Calculated properties

At the r²SCAN+rVV10 level, a short-circuited NiSi2(111)/ZnO(0001)/NiSi2(111) capacitor with a wurtzite film and Si-terminated electrodes (8 cation planes thick, fluorite-type NiSi2 strained to fit the film, abrupt single-domain model, at the interface that the polarization points toward) (remark: not checked against measurements) shows a Zn(film)–Si(electrode) contacts per unit interface area of 8.3 per nm², a shortest Zn(film)–Si(electrode) distance of 2.44 Å, a mean interfacial bond length between film Zn and electrode Si of 2.45 Å, a Zn(film)–Ni(electrode) contacts per unit interface area of 2.8 per nm², a shortest Zn(film)–Ni(electrode) distance of 2.68 Å and a mean interfacial bond length between film Zn and electrode Ni of 2.68 Å.